clean GaN(10-10) surface, surface Ga atom (bonded to 3 N, and to C of the adsorbate; 0.1 Å above the adsorbate-free surface's top heavy atom) beside reacted AlMe2(OiPr) (split into C4H10AlO (on Ga and N) and CH3 (on Ga)), 1.01 nm⁻² coverage
functional: r²SCAN on r²SCAN+rVV10 geometries
remark: other products may be lower
Bader charge of Ga (ground state): 1.50 e
Bader charge of Ga (with the core hole, counting its charge): 1.80 e

zinc-blende GaAs (F-43m), Sn on Ga's site next to a vacancy of As, charge 0
functional: r²SCAN
remark: the vacancy's electrons may be shared out unevenly
Bader charge of Ga (mean over 2 atoms 2.7 Å from the defect's centre): 0.46 e
Bader charge of Ga (one atom 3.2 Å from the defect's centre): 0.60 e
Bader charge of As (mean over 3 atoms 3.3 Å from the defect's centre): -0.70 e
Bader charge of As (mean over 2 atoms 3.8 Å from the defect's centre): -0.64 e
Bader charge of As (mean over 4 atoms 4.1 Å from the defect's centre): -0.66 e
Bader charge of Ga (mean over 2 atoms 4.2 Å from the defect's centre): 0.66 e

monoclinic gallium oxide, carbon substituting for oxygen complexed with the lithium interstitial (C$_{O}$–Li$_{i}$), q = -1, 4-fold coordinated O site, host O–Ga bond lengths 1.87–2.07 Å
functional: r²SCAN
Bader charge of Ga (one atom 1.8 Å from the defect's centre, the lower in value of 2 sorts there): 1.62 e
Bader charge of Ga (one atom 1.8 Å from the defect's centre, the higher in value of 2 sorts there): 1.77 e
Bader charge of O (mean over 2 atoms 2.2 Å from the defect's centre): -1.34 e
Bader charge of O (one atom 2.3 Å from the defect's centre): -1.35 e
Bader charge of Ga (mean over 2 atoms 2.8 Å from the defect's centre): 1.79 e
Bader charge of O (mean over 2 atoms 3.1 Å from the defect's centre): -1.32 e

clean In$_{0.5}$Ga$_{0.5}$As(110) surface, surface Ga atom (bonded to 3 As, and to As of the adsorbate; 0.6 Å below the adsorbate-free surface's top heavy atom) beside intact adsorbed AsH3, 0.69 nm⁻² coverage
functional: r²SCAN on r²SCAN+rVV10 geometries
remark: the alloy is an ordered stand-in
Bader charge of Ga (ground state): 0.68 e
Bader charge of Ga (with the core hole, counting its charge): 0.59 e

molybdenum mononitride (MoN) (#62), vacancy-mediated migration of gallium, Mo-site substitution plus Mo vacancy, b < c < a cell convention
functional: r²SCAN
remark: a structure wasn't relaxed in its final electronic state
Bader charge of Ga (at the transition state): 1.60 e
magnetic moment of Ga (at the transition state): 0.01 μB
relaxation volume (at the transition state): -1.2 Å³
shortest Ga-N distance (at the transition state): 2.06 Å

zinc-blende GaP (F-43m), Te on P's site, charge +1
functional: r²SCAN
Bader charge of Ga (mean over 4 atoms 2.6 Å from the defect's centre): 0.76 e
Bader charge of P (mean over 11 atoms 3.9 Å from the defect's centre): -0.79 e

CoSi2 (Fm-3m), cleavage through a sheet of Ga on Si sites in the (111) plane, fluorite-type structure, 2.05 Ga per nm² or 1 per 4 primitive cells of the plane, neutral cell, cut between atomic planes 1.53 Å apart, with Si outermost on both sides, with Ga on the relaxed surface after cleaving
functional: r²SCAN
Bader charge of Ga: 0.35 e
shortest Ga-Co distance: 2.367 Å
height of Ga above the outermost host atom: 0.21 Å

alpha-Al2O3 (R-3c), Ga on Al's site next to Zr on Al's site, charge +1, atom: Ga with 6 O at 1.88 to 2.10 Å, part of the defect
functional: r²SCAN
Bader charge of Ga (ground state): 1.97 e